DFT results

orthorhombic InS (indium sulfide) (Pnnm) was studied in PBEsol (remark: doubtful: it relaxed to a cell whose proportions differ from the given one's by over 8%), where its median energy of the optical transitions equals 3.754 eV.